DFT results

* Hf₄GaSnN₂ in P-6m2, hexagonal, Nb incorporated on the Hf sublattice (site 2 of 2), 1 out of 16: HSE06 density of states within about 0.4 eV of the Fermi energy 0.305 states/eV per atom
* Ba₃CaSr₂Fe₂O₁₂ in P-4, tetragonal: vdW-DF (remark: doubtful) density of states within about 0.4 eV of the Fermi energy 0.491 states/eV per atom, spin polarisation of the electronic states near the Fermi level -58.19 %
* Hf₃Zr₂TiN₆ in P-3m1, trigonal, P incorporated on the N sublattice (site 3 of 3), 1 out of 24: HSEsol density of states within about 0.4 eV of the Fermi energy 0.271 states/eV per atom
* ordered NbS₀.₅Se₁.₅ in P-6m2, hexagonal, Ta incorporated on the Nb sublattice (site 1 of 3), 1 out of 12: GFN1-xTB (tight binding) density of states within about 0.4 eV of the Fermi energy 1.112 states/eV per atom
* Pt₃ZnPb₂ in Cmcm, orthorhombic: BLYP density of states within about 0.4 eV of the Fermi energy 0.371 states/eV per atom
* Au₃In₄Sn₂ in P-3m1, trigonal: HSE06 density of states within about 0.4 eV of the Fermi energy 0.306 states/eV per atom
* Sr₂MgRh₄As₃ in C222, orthorhombic, Sn incorporated on the As sublattice (4-fold site), 1 out of 9: HSE06 density of states within about 0.4 eV of the Fermi energy 0.300 states/eV per atom
* MgPt2Zn2Ga2 in R-3m, neutral H interstitial, 28-atom cell: HSE06 density of states within about 0.4 eV of the Fermi energy 0.227 states/eV per atom
* NbO-type MoN, O incorporated on the N sublattice, 1 out of 12: HSE06 density of states within about 0.4 eV of the Fermi energy 0.282 states/eV per atom
* MgLaNi2Si2 in C2/m, Fe substituting for Ni, 1 in 8: r2SCAN+rVV10 density of states within about 0.4 eV of the Fermi energy 0.554 states/eV per atom, spin polarisation of the electronic states near the Fermi level 2.78 %, total magnetization of the cell 1.882 μB, maximum local spin moment 2.187 μB
* Pt₇Cu in Fm-3m, cubic: HSE06 density of states within about 0.4 eV of the Fermi energy 0.841 states/eV per atom
* Ti₃Sn in Pm-3m, cubic, Ba incorporated on the Ti sublattice, 1 out of 24: HSE06 density of states within about 0.4 eV of the Fermi energy 0.878 states/eV per atom
* SrPt₂Si in P6₂22, hexagonal: HSE12s density of states within about 0.4 eV of the Fermi energy 0.305 states/eV per atom
* CoPtNi₂Al₂ in P4mm, tetragonal: r2SCAN density of states within about 0.4 eV of the Fermi energy 0.651 states/eV per atom, spin polarisation of the electronic states near the Fermi level -26.64 %, maximum local spin moment 1.669 μB
* CoPd₃Ni₄ in Pm, monoclinic: PBEsol density of states within about 0.4 eV of the Fermi energy 1.352 states/eV per atom, spin polarisation of the electronic states near the Fermi level -62.67 %, maximum local spin moment 1.935 μB
* WPt₆In in P4/mmm, tetragonal: MS1 density of states within about 0.4 eV of the Fermi energy 0.649 states/eV per atom